Computed values

| Crystal | System | Method | Remark | E_B(Ca 2p) − E_B(Ca 2p, perfect crystal) [eV] |
|---|---|---|---|---|
| fluorite CaF₂ | complex formed by a vacancy on the Ca sublattice and a vacancy on the F sublattice, charge -1, atom: Ca with 7 F at 2.22 to 2.35 Å, 2.5 Å from the defect | HSE06 ΔSCF on r2SCAN geometries | such values missed their lab check, which had only other elements | -0.45 |